[HSE06 on r2SCAN geometries] amorphous InGaZnO_x (In/Ga/Zn molar ratio 2/1/3), Zn atom (bonded to 4 O at 1.89 to 2.03 Å), undefected host, quenched structure no. 6 (remark: such values missed their lab check; a learned potential made the glass): ⁶⁷Zn quadrupolar coupling constant C_Q = 26.9 MHz
[r2SCAN meta-GGA] α-Ga2O3:Mo (R-3c) with Mo_Ga on 3.12% of Ga sites, 1.3×10²¹ cm⁻³, neutral dopants on a regular lattice, r2SCAN cell of the dopant-free crystal, SOC off (remark: not checked against measurements): CBM weight on Mo = 0.5 %, E_c(minority spin) − E_c(majority spin) = 0.024 eV
[r2SCAN meta-GGA] Co at the Rh(111)/TiN(001) coincidence interface, 1.00 nm² of interface per solute atom, surface cell ratio 16:11, relative rotation 4.3°, residual TiN strain 2.4% / -0.8% (remark: this method missed its lab check; an idealized interface, with no sites tried inside the TiN; the host has moments that may be an artifact): Rice-Wang change in work of separation per solute atom, solute on the Rh fracture surface (negative if embrittling) = -0.10 eV, W_sep(segregated) − W_sep(clean), solute on the Rh free surface = -0.02 J m-2
[r2SCAN meta-GGA] a-InGaO (In:Ga = 1:5), Ga atom (bonded to 5 O; 3.56 Å from the defect) at an O vacancy holding two H (charge 0; as two H on metals; the missing O was bonded to 3 Ga; nearest metals Ga at 1.9 Å, Ga at 1.9 Å, Ga at 2.1 Å, Ga at 3.1 Å and Ga at 3.6 Å) (remark: not checked against measurements; a learned potential made the glass; with the core hole its sign may differ): initial-state Ga 1s core-level binding energy shift relative to the Ga average in the defect-free film = -0.10 eV, defect-induced initial-state shift in the Ga 1s binding energy of the same atom = -0.07 eV
[optB88-vdW//rev-vdW-DF2] CHCC adsorbed on Al-terminated NiAl(100) (remark: the same calculation in rev-vdW-DF2 missed its lab check): E_f (vs. CH4(g), H2(g)) = 3.41 eV
[DD-r2SCAN] 4H-SiC, complex of a Ti-for-Si substitution and the O interstitial, global-minimum configuration found for each charge state (remark: not checked against measurements): charge-state +1 relaxation volume, Fermi level pinned to the valence band edge = 14.2 Å3, V_rel (q = +1, E_F = CBM) = 14.7 Å3, dE_f/dε_∥ ((001) biaxial strain, tension positive, charge state +1, E_F = E_VBM) = -573 meV/%, strain sensitivity of the defect formation energy under [100] uniaxial tensile stress, signed minimum over orientations (q = +1, Fermi level at VBM) = -282 meV/%, maximum strain derivative of the defect formation energy over orientations, uniaxial tension along [100], charge state +1, Fermi level at the VBM = -123 meV/%
[r2SCAN meta-GGA] interstitial H near the interface of HfO2 on In-terminated InAs(001), 0.8 Å into the amorphous HfO2 from interface 1, the upper cation-terminated (001) face of InAs against HfO2, bonded to 1 O at charge +1, bonded to 1 Hf + 1 In at charge -1, Fermi level at the VBM of InAs, against H2 molecules (remark: one site in one model; not checked against measurements): formation energy, charge state +1 = -0.78 eV, formation energy, charge state -1 = 1.29 eV
[r2SCAN ΔSCF] AlN, complex of an Y-for-Al substitution and a N interstitial, charge +3, atom: Y with 6 N at 2.14 to 3.05 Å, part of the defect (remark: such values missed their lab check, which had only other elements; an unsure alignment): ΔE_B(Y 3d) relative to Y_Al (q = 0) = 1.93 eV, Y 3d initial-state CLS vs. Y_Al (q = 0) = 2.02 eV
[binary-encounter-Bethe (BEB) theory on G0W0 levels//ωB97X-D3(BJ)] gaseous MoF(NH2), name: amidofluoromolybdenum (remark: not checked against measurements): maximum total electron ionization cross section σ_max = 9.97 Å², electron kinetic energy at the ionisation cross-section peak (E_peak) = 80 eV
[r2SCAN meta-GGA] amorphous In-Ga oxide (In:Ga = 3:1), In atom (bonded to 5 O; 3.30 Å from the defect) at an O vacancy (charge 0; the missing O was bonded to 4 In; nearest metals In at 1.8 Å, In at 2.0 Å, In at 2.4 Å, In at 2.6 Å and In at 3.3 Å) (remark: such values missed their lab check, which had only other elements; a learned potential made the glass; it may ionize in a larger cell): ¹¹⁵In quadrupolar coupling constant C_Q = -287 MHz, electric field gradient asymmetry parameter = 0.43
[HSE06-D3(BJ)//r2SCAN+rVV10] amorphous Si2N2O terminated with 1.7 NH2, 3.4 OH and 3.4 NH groups per nm², etch step (*NH)(*O)SiF2 + HF(g) + HF(g) → (*NH)SiF3 + *OH + HF(g) (HF breaking the Si-O back bond, with a second HF as the proton's relay; once the site has reacted with 1 HF), reacting Si with initial Si–F 1.58, 1.60 Å, Si–O 1.62 Å and Si–N 1.68 Å, 1.62 Å bond cleaved, 1.18 nm² supercell (remark: not checked against measurements; one patch of a glass that a learned potential made; one site of one small amorphous model; the surface is metastable, as it has a lower form): reaction energy from separated reactants to separated products at the most favorable site found = -0.67 eV
[HSE06 at r2SCAN's lattice] monoclinic ZrO2 (P21/c), Si on Zr's site next to a vacancy of Zr, charge -4, C1 symmetry, local vibrational mode: the 3rd highest of 3, mainly a stretch of O-Si (remark: its lab check passed, but had no case like this): ω_harm = 880 cm-1
[r2SCAN meta-GGA] Mn at the Σ5 (001) twist grain boundary in bcc Mo, substituting for Mo, 1.01 solute atoms per nm²: d_min(Mn-Mo) = 2.47 angstrom, Bader charge on the manganese solute = 0.03 e, grain boundary expansion relative to the clean boundary, measured along the boundary normal = -0.03 angstrom
[DFT (PBEsol)] (101)-oriented alpha-cristobalite SiO2 with 4.9 Q3 Si-OH surface sites per nm², band of the C-C stretch of CH bonded to two C and Hf (the lower in wavenumber of 2 such; one mode per cell) at the reacting site before the step O-Hf(C5H5)(NMe2)(OH)* + H2O → O-Hf(C5H5)(OH)2* + HNMe2 (earlier: HfCp(NMe2)3 binds at O-H and loses NMe2 as HNMe2, then H2O replaces the grafted group's NMe2 with OH, releasing HNMe2), in-plane cell area of 1.6 nm² (remark: such values missed their lab check in r2SCAN+rVV10): harmonic vibrational wavenumber ν̃ = 1134 cm-1
[HSE06 on r2SCAN geometries] GaN:Sn (P63mc, [Sn] = 2.7×10²¹ cm⁻³, 6.25% of N sites), neutral dopants on a regular lattice, r2SCAN cell of the dopant-free crystal, SOC off (remark: not checked against measurements): calculated mean energy of the minority-spin Sn p level in the gap relative to the VBM = 1.61 eV, calculated lower band edge of the minority-spin Sn p defect band within the gap, above E_V = 1.16 eV, calculated upper edge of the minority-spin Sn p in-gap level relative to the VBM = 1.88 eV, occupation of the in-gap Sn p level in the minority-spin channel = 100 %, fraction of the minority-spin Sn p in-gap state localized on Sn = 36 %
[RPBE-D3//r2SCAN+rVV10] Zr(NEtMe)4 adsorbed on hydroxylated β-Ga2O3(010), with 5.8 terminal OH and 5.8 bridging OH per nm², coverage 0.49 per nm², intact (remark: not checked against measurements; at best metastable, as a reacted form is lower in r2SCAN+rVV10): adsorption energy (negative if bound) = -1.47 eV
[binary-encounter-Bethe (BEB) theory on G0W0 levels//ωB97X-D3(BJ)] gaseous SnMe2F2, name: difluorodimethyltin (remark: this method missed its lab check): maximum total electron ionization cross section σ_max = 11.7 Å²
[r2SCAN+rVV10] β-Si3N4(0001) with 6.0 NH2 and 6.0 NH per nm², reaction NH2* + H2O2 → OOH* + NH3 (surface group's replacement), 1.50 nm² cell: ΔZPE_ads (pre-reaction state) = 0.08 eV, zero-point energy correction to the reaction energy (separated reactants to separated products) = -0.04 eV
[rev-vdW-DF2] a parallel bilayer of H-WTe2 on ZrS2 in AbC BcB stacking, sites lettered from the bottom, anions in capitals, strained to a common lattice (remark: not checked against measurements; rough, as the gap is nearly or fully closed): potential step (top vacuum minus bottom vacuum) = 562.3 mV, interlayer shear mode (SM) frequency for rigid layers = 14.4 cm-1, ω_LBM (rigid layers) = 33.0 cm-1
[HSE06 on r2SCAN geometries] amorphous In-Ga-Zn oxide (In:Ga:Zn = 2:3:1), O atom (bonded to 1 In, 1 Ga and 1 Zn; 2.51 Å from the defect) at an O vacancy holding one H (charge -1; as H on metal; the missing O was bonded to 1 In, 1 Ga and 1 Zn; nearest metals In at 1.8 Å, Zn at 2.1 Å, Ga at 2.3 Å, In at 3.2 Å and In at 3.3 Å) (remark: such values missed their lab check; a learned potential made the glass; it may ionize in a larger cell; metals trap two of the electrons, and in HSE06 such forms are almost never as stable as charge +1; includes a lasting rearrangement of the glass; the sign means little, as η is near 1): nuclear quadrupole coupling constant C_Q of ¹⁷O = -3.52 MHz
[harmonic transition-state theory on optB88-vdW//rev-vdW-DF2] loss of one H atom from adsorbed (CH3)3CNH2 to the Ru(0001) surface, leaving CH3C(CH2)(CH3)NH2* and H*, at a PF3 precoverage of 2.9 per nm², in-plane cell area 1.02 nm² (remark: the same calculation in rev-vdW-DF2 missed its lab check on clean surfaces' barriers; any barrier to entering the layer is left out; may be too fast, as any rise to the separated fragments isn't counted): log10 of the probability of reaction per impinging gas molecule at 300 °C, provided the layer does not block it = 0.0
[optB88-vdW on rev-vdW-DF2 geometries] pristine Ir(111), ordered monolayer of the thiol C6HF5S (R-SH → RS* + ½ H2, R = pentafluorophenyl), 3.14 molecules/nm², 2 per cell (remark: this kind of calculation missed its lab check; such changes were mostly too negative; noisy by about 0.05 eV; a ring has leant over, and binds through its carbons): WF shift vs. uncoated substrate = -0.33 eV
[r2SCAN meta-GGA] B-Nb2O5, Pt-for-Nb substitution (remark: the spin is unsure): on-site magnetic moment of Pt in the 0 charge state, integrated over the PAW sphere = 0.24 Bohr magnetons
[r2SCAN+rVV10] La2Hf2O7 (amorphous), reaction Hf-O + H2 → Hf-H + H-O of one molecule with one Hf-O bond, at one 2.15 Å bond picked for a low transition state and for a low product, with the attacked Hf bonded to 6 O, and the leaving O to 2 Hf and 2 La at angles of 90°, 123° and 126° to the bond (remark: not checked against measurements; a learned potential made the glass; other bonds change too; the search is unsure in glasses with a metal; the energy may include a settling of the glass): energy of the unreacted molecule adjacent to the bond vs. the isolated molecule and guest-free glass = 0.41 eV